DFT results

We ran r2SCAN+rVV10 on the band of the symmetric C-H stretch of CH3 bonded to C (3 modes per cell) at the reacting site after the step N-H* + Hf(NEtMe)4 → N-Hf(NEtMe)3* + HNEtMe on β-Si3N4(0001) with 6.0 NH2 and 6.0 NH per nm² (1.5 nm² cell) (remark: the product may have lower forms) and found that its mean length of the stretching bonds is 1.094 Å and its Cartesian force constant between the bond's two atoms (along the bond) is 29.5 eV/Å².

When the decomposition of surface-bound MoO3 to surface-bound MoO2 and oxygen adatom on Mo(321) is calculated with harmonic transition-state theory on rev-vdW-DF2 (remark: this method missed its lab check on barriers), the log10 of the forward rate constant in s⁻¹ (200 °C) is 11.2, the log10 of the forward rate constant in s⁻¹ (300 °C) is 11.5, the log10 of the forward rate constant in s⁻¹ (400 °C) is 11.6, the log10 of the backward rate constant in s⁻¹ (300 °C, per site at unit coverages) is 3.5 and the log10 of the reaction probability per collision from the gas (300 °C) is 0.0.

When the band of the O-H stretch of hydrogen-bonded OH bonded to two Al and Hf (2 modes per cell) at the reacting site before the step O-HfCl3* + H2O → O-HfCl2(OH)* + HCl (earlier: HfCl4 binds at O-H and loses Cl as HCl) on hydroxylated α-Al2O3(0001) slab bearing 15.3 bridging OH per square nanometer of surface (1.4 nm² cell) is calculated with r2SCAN+rVV10 (remark: such values missed their lab check in r2SCAN+rVV10; rough for a hydrogen-bonded group), the anharmonic wavenumber (Morse estimate) is 3158 cm-1.

When a single N-for-O substitution in an amorphous oxide with cation composition In:Ga:Zn = 2:1:2 (at an O site originally bonded to Zn at 1.88 Å, Ga at 2.07 Å, In at 2.16 Å, In at 2.34 Å, Fermi level at the conduction band minimum, against ½N2 and ½O2) is calculated with DD-PBE0 (remark: a learned potential made the glass; not checked against measurements, and a related check on crystals missed; a single hole may be bound too weakly; one site in one model), the formation energy (charge 0) is 4.73 eV.

We ran HSE06-D3(BJ)//r2SCAN+rVV10 on (dimethylamino)trimethylsilane adsorbed on 4H-SiC(0001):H (one Si–H bond per topmost Si) (0.98 nm² cell) (remark: not checked against measurements; on the hexagonally stacked one of this polytype's two terraces) and found that its molecular adsorption energy (negative if bound) is -0.56 eV.

We ran a collision-limit estimate on r2SCAN-D4//PBE0-D3(BJ) on the gas-phase reaction ReCp(CO)2(PMe3) → ReCp(CO)2 + PMe3 (remark: not checked against measurements) and found that its log10 of an upper bound on the high-pressure rate constant in s⁻¹ (200 °C) is -13.5, its log10 of an upper bound on the high-pressure rate constant in s⁻¹ (300 °C) is -7.7 and its log10 of an upper bound on the high-pressure rate constant in s⁻¹ (400 °C) is -3.7.

When the loss of SiI2 from cyclo[C(CH2CH3)(SiI2)CHCHCHCH](a) to give EtCp(a) + SiI2(a) on NiSi2 (Si-terminated (111) surface) is calculated with optB88-vdW//rev-vdW-DF2 (remark: the same calculation in rev-vdW-DF2 missed its lab check; a reactant or product has no intact minimum), the activation barrier from the adsorbed reactant is 0.83 eV.

We ran LDA on rs-Al0.75Sc0.25N doped with 12.5 cat.% Mg and compensated by V_N on 4.17% of the N sites (stress-free, one quasi-random Al30Sc12Mg6N46 cell) (remark: the same calculation in r2SCAN+rVV10 missed its lab check) and found that its energy relative to the wurtzite phase is -41.6 meV per formula unit.

We ran HSE06 on a Cu interstitial in cubic BAs (remark: a lower state may be missing; this method missed its lab check) and found that its highest stable charge is 1 e and its lowest stable charge is 0.00 e.

We ran transition-state theory on HSE06-D3(BJ)//r2SCAN+rVV10 on the reaction MoCl5 → MoCl4* + Cl* at a full inhibitor layer of butylphosphonic acid (bound by BuPO3H2 + OH* → PC4H10O3* + H2O; 1.4 per nm²), less one molecule per cell, on W native oxide, modeled as a-WO3 with 4.1 OH/nm² (1.46 nm² cell, gas at 10 Pa) (remark: not checked against measurements; an unconfirmed saddle; one patch of a glass that a learned potential made; with estimated vibrations) and found that its log10 of the rate constant of the reaction from the adsorbed state in s⁻¹ (400 °C) is 10.2.

We ran scalar-relativistic r2SCAN on an isolated pair of neutral He and Ni atoms (lowest electronic state found, the interaction energy over the bare nuclei's repulsion) (remark: not checked against measurements) and found that its screening function (0.05 Å apart) is 0.686, its screening function (0.07 Å apart) is 0.605, its screening function (0.1 Å apart) is 0.508, its screening function (0.125 Å apart) is 0.446, its screening function (0.15 Å apart) is 0.393 and its screening function (0.2 Å apart) is 0.306.

We ran r²SCAN on a single interstitial Pd atom in a-Ta36Si14N50 (relaxed from the largest voids, mean over sites) (remark: not checked against measurements; a learned potential made the glass; the glass settled further at some sites) and found that its solution energy (against bulk Pd) is 0.47 eV.

When the isolated neutral As–Sn diatomic system (lowest electronic state found, spin-unrestricted) is calculated with scalar-relativistic r2SCAN, the net number of unpaired spins (0.3 Å apart) is 1, the net number of unpaired spins (0.35 Å apart) is 1, the net number of unpaired spins (0.45 Å apart) is 3, the net number of unpaired spins (0.5 Å apart) is 3, the net number of unpaired spins (0.6 Å apart) is 3 and the net number of unpaired spins (0.7 Å apart) is 1.

We ran r2SCAN+rVV10 on the reaction Br* + H* → HBr(g) (recombinative desorption) at the two atoms of one dimer (Ge-Br and Ge-H) on Si(001)-(2×1) with all other surface sites capped by H (2.36 nm² cell) (remark: this method missed its lab check on barriers; the saddle may be that of another motion) and found that its activation barrier is 2.05 eV, its reverse barrier (from the adsorbed products) is 0.05 eV and its overall barrier (largest rise from any state to a later one, desorption included) is 2.40 eV.

When a hydroxyl's H at interstitial H (charge -1; with two electrons trapped on metals) in amorphous phase of In-Ga-Zn-O with 4:2:3 cation stoichiometry is calculated with r²SCAN (remark: such values missed their lab check, which had only other elements; a learned potential made the glass; most sites may ionize in a larger cell; some sites include a lasting rearrangement of the glass; most sites are probably less stable than at charge +1), the size of the quadrupole coupling C_Q of ²H (mean over 23 sites) is 0.229 MHz, the size of the quadrupole coupling C_Q of ²H (lowest of 23 sites) is 0.117 MHz, the size of the quadrupole coupling C_Q of ²H (highest of 23 sites) is 0.290 MHz, the scatter (1σ) of the size of the quadrupole coupling C_Q of ²H (over 23 sites) is 0.049 MHz, the size of the quadrupole coupling C_Q of ²H (mean over the 3 sites where its O is bonded to 1 Ga and 1 Zn) is 0.187 MHz and the size of the quadrupole coupling C_Q of ²H (mean over the 4 sites where its O is bonded to 2 In) is 0.229 MHz.

When an O substitutional on As neighboring a Ga monovacancy in zinc-blende GaAs (charge -2, atom: O with 3 Ga at 2.00 Å, part of the defect) is calculated with r²SCAN, the Bader charge of O (ground state) is -1.16 e.

When the Pt adatom on Al/Pt-terminated fluorite PtAl2(110) (ideal cut) is calculated with PBEsol (remark: not checked against measurements; this ideal face wouldn't be stable in equilibrium), the effective formation energy (against the bulk, stoichiometric crystal at 300 °C) is 0.06 eV.

When the gas-phase reaction La(vinyl)3 → LaH(vinyl)2 + C2H2 is calculated with r2SCAN-D4//PBE0-D3(BJ) (remark: not checked against measurements), the reaction enthalpy at 298 K is 201.8 kJ/mol.

When the 24 In atoms in amorphous InGaZnO4 (cooled at 270 K/ps) (defect-free, quenched sample 4) is calculated with r2SCAN with semicore states (remark: such values missed their lab check, which had only other elements; a learned potential made the glass), the mean size of the quadrupole coupling C_Q of ¹¹⁵In (over all) is 218 MHz, the mean size of the quadrupole coupling C_Q of ¹¹⁵In (over the 11 bonded to 5 O) is 238 MHz and the mean size of the quadrupole coupling C_Q of ¹¹⁵In (over the 12 bonded to 6 O) is 209 MHz.

We ran optB88-vdW//rev-vdW-DF2 on SiH3SiH2SiH2 adsorbed on the Si-terminated (112) surface of tetragonal WSi2 (remark: the same calculation in rev-vdW-DF2 missed its lab check) and found that its formation energy (against SiH4(g) and H2(g)) is -1.10 eV.

We ran rev-vdW-DF2 on r2SCAN+rVV10 geometries on one Ar atom in BPSG with an atomic ratio B:P:Si = 3:2:14 (modeled as Si28B6P4O75) (remark: not checked against measurements; the glass is a bond-switching model) and found that its barrier to permeation (highest point of the easiest path through the glass, relative to the free gas, median over 5 cells) is 1.08 eV and its barrier to diffusion (highest point of the easiest path through the glass, relative to the lowest site, median over 5 cells) is 1.23 eV.

When the asymmetric 51.7° grain boundary (6 -8 5)/(2 0 -1) (Σ25) in fcc Ir is calculated with LAK + Landauer transport (remark: the same calculation in r2SCAN missed its lab check), the specific resistance is 0.637 fΩ m², the mean electron reflection probability (incident from the (6 -8 5) grain) is 54.1 %, the mean electron reflection probability (incident from the (2 0 -1) grain) is 56.8 % and the Landauer conductance per area is 0.8711 ×10¹⁵ S/m².

When the SiH(NH2)2–NHSiH3 + HF/H3O⁺ reaction in water (Si–N cleavage, cluster model of H-rich nitride or polysilazane) (3 further explicit waters, etchant at 1 mol/L, its parts already together, associative path) is calculated with PBE0-D3(BJ)/SMD//B3LYP-D4 (remark: this method missed its lab check), the Gibbs energy of the reactant complex relative to the separated reactants (25 °C) is -31.5 kJ/mol, the Gibbs energy of the first transition state relative to the separated reactants (Si-F forms and 4 H transfers, 25 °C) is -16.7 kJ/mol, the Gibbs energy of the first intermediate relative to the separated reactants (adduct, 25 °C) is -101.9 kJ/mol, the Gibbs energy of the second transition state relative to the separated reactants (Si-O forms, 25 °C) is -79.3 kJ/mol, the Gibbs energy of the second intermediate relative to the separated reactants (adduct, 25 °C) is -96.6 kJ/mol and the Gibbs energy of the third transition state relative to the separated reactants (3 H transfers, 25 °C) is -81.5 kJ/mol.

When a B interstitial in VSi2 (P6_222) is calculated with RPBE + defect scattering theory (remark: not checked against measurements; only the initial slope, as a whole at.% may add far less), the residual resistivity in the dilute limit (averaged over directions) is 39.5 μΩ cm per at.%.

When a Ge substitutional on B in zinc-blende BN (charge +1) is calculated with r²SCAN, the on-site force constant of Ge (in any direction) is 48.7 eV/Å².

When [VO2(C2H4O2)(H2O)3]+ in water (distorted octahedral, singlet, ligand bound by 1 carboxyl O, protonated at carboxyl O; ligand, in any protonation state: acetate) is calculated with ωB97M-V/SMD//B3LYP-D4 with no outer waters, the Wiberg bond order from V to the ligand's carboxyl O is 0.18, the lowest Wiberg bond order from V to oxo is 1.81, the highest Wiberg bond order from V to oxo is 1.98, the lowest Wiberg bond order from V to water is 0.20 and the highest Wiberg bond order from V to water is 0.35.

We ran r²SCAN on an interstitial carbon atom paired with a substitutional fluorine atom on the copper site in Cu (Fm-3m) (108-site supercell, 3.57 Å apart, sharing 1 host neighbour, C beside 6 Cu) and found that its change in the relaxation volume on pairing is 0.4 Å³, its largest displacement of a host atom is 0.16 Å, its Bader charge of C is -0.94 e, its shortest C-Cu distance is 1.90 Å, its Bader charge of F is -0.76 e and its shortest F-Cu distance is 2.17 Å.

When polar o-HfO2 with 18.8% of the cations replaced by Sc and 4.69% of the O sites left vacant as compensation (stress-free, one quasi-random Hf26Sc6O61 cell, uniform polarization reversal with the polar and spacer layers swapping roles) is calculated with HSE06 on r2SCAN+rVV10 geometries (remark: the polar phase is strongly distorted; a more distorted form of the stress-free polar phase is lower), the computed band gap (at the transition state) is 5.55 eV.

We ran r2SCAN molecular dynamics on a primary knock-on silicon atom in Si (Fd-3m) (bonded to 4 Si, 144-atom cell at 0 K, kicked along [0.69 1 -0.38], 54° from pointing at a bonded neighbour, on a line that passes 1.2 Å from the Si atom 4.3 Å ahead, one trajectory after a recoil of 11.9 eV) and found that its time of the highest potential energy is 100.4 fs, its distance of the struck atom from its site (at the highest potential energy) is 3.83 Å and its closest Si-Si approach in the cell is 2.02 Å.

We ran r2SCAN ΔSCF on an O atom (of a hydroxyl; neighbours Ga at 1.98 Å (which has 4 O), Zn at 2.04 Å (4 O), Zn at 2.05 Å (4 O); H at 0.974 Å; 0.97 Å from the defect) at an O vacancy holding two H (charge +2; as one H on metal and a hydroxyl; the missing O was bonded to 3 Ga; nearest metals Ga at 1.6 Å, Ga at 2.0 Å, Ga at 2.3 Å, Zn at 3.1 Å and Ga at 3.2 Å) in a-GaZnO (Ga:Zn = 2:1) (remark: a learned potential made the glass; without the cell's charged background, about 0.2 eV higher per unit of positive charge) and found that its core-level O 1s binding-energy shift (relative to its element's mean in the defect-free film) is 2.00 eV.

When P21/c HfO2 with 6.25% of the cations replaced by Ce (clamped to the polar phase's (001) plane at 0% biaxial strain, in its own lowest orientation, one quasi-random Hf30Ce2O64 cell) is calculated with HSE06 on r2SCAN+rVV10 geometries (remark: not checked against measurements), the computed band gap (counting any defect levels) is 4.17 eV.

When interstitial H diffusion in Ti2AlC (P6_3/mmc) (no tunneling, in the fastest direction, within the (001) plane) is calculated with r2SCAN+rVV10 + harmonic transition-state theory on rescaled r2SCAN geometries and vibrations (remark: not checked against measurements), the log10 of the diffusivity in m²/s (100 °C) is -11.2, the log10 of the diffusivity in m²/s (400 °C) is -9.0, the log10 of the diffusivity in m²/s (800 °C) is -8.0, the activation energy of diffusion (Arrhenius slope at 400 °C) is 0.35 eV and the log10 of the diffusion prefactor D0 in m²/s (400 °C) is -6.4.